Compound & Symmetry & Case & Method & Remark & Formation energy [eV] \\
\hline
MoWNb$_{2}$ & No. 123 & neutral missing molybdenum atom (V$_{Mo}$), 32-site supercell, all Δμ = 0 relative to the elemental phases & r2SCAN+SOC & doubtful: it includes the strain energy of another functional's geometry & 3.1 \\
Sn$_{2}$Ti$_{2}$SSe$_{7}$ & No. 156 & neutral missing selenium atom (V$_{Se}$) (site 3 of 7), 36-site supercell, all Δμ = 0 relative to the elemental phases & r2SCAN+D3(BJ) & - & 1.5 \\
HfPtGa6 & R-3m & neutral Hf interstitial, 32-atom cell, from the pure elements & HSE & doubtful: it includes the strain energy of another functional's geometry & 0.2 \\
Hf$_{8}$C$_{3}$N$_{2}$ & No. 12 & neutral missing hafnium atom (V$_{Hf}$) (next to 2 C and 1 N), 26-site supercell, all Δμ = 0 relative to the elemental phases & HSE & doubtful: it includes the strain energy of another functional's geometry & 3.7 \\
IrZr$_{3}$Hf$_{3}$Sb$_{2}$ & No. 157 & neutral missing hafnium atom (V$_{Hf}$), 27-site supercell, all Δμ = 0 relative to the elemental phases & PET-OMat-S (machine-learned potential) & - & 2.2 \\
Ba$_{2}$SiSSe$_{3}$ & No. 11 & neutral missing barium atom (V$_{Ba}$) (11-fold site), 28-site supercell, all Δμ = 0 relative to the elemental phases & GGA-PBEsol & - & 6.5 \\
ZnPd$_{2}$Y$_{3}$ & No. 164 & neutral missing yttrium atom (V$_{Y}$) (next to 4 Pd and 4 Zn), 36-site supercell, all Δμ = 0 relative to the elemental phases & optB88-vdW & doubtful: it includes the strain energy of another functional's geometry & 1.9 \\
Rh$_{3}$RuCa$_{2}$Si$_{4}$ & No. 115 & neutral rhodium self-interstitial (Rh$_{i}$), 30-site supercell, all Δμ = 0 relative to the elemental phases & HSE & doubtful: it includes the strain energy of another functional's geometry & 0.8 \\
NiPt$_{6}$W & No. 123 & neutral missing tungsten atom (V$_{W}$), 32-site supercell, all Δμ = 0 relative to the elemental phases & HSE & doubtful: it includes the strain energy of another functional's geometry & 1.8 \\
Ta$_{2}$Te$_{3}$ & - & neutral missing tantalum atom (V$_{Ta}$) (11-fold site) in a sheet, Ta-rich case, periodic cell with 30 atoms & r2SCAN+SOC & doubtful: it includes the strain energy of another functional's geometry & 1.3 \\
SrAl3Si & I4mm & neutral Sr vacancy, 45-atom cell, from the pure elements & DFT-LDA & doubtful: it includes the strain energy of another functional's geometry & 2.6 \\
InAu$_{2}$Pd & No. 123 & neutral missing palladium atom (V$_{Pd}$), 32-site supercell, all Δμ = 0 relative to the elemental phases & GGA-PBEsol & - & 0.9 \\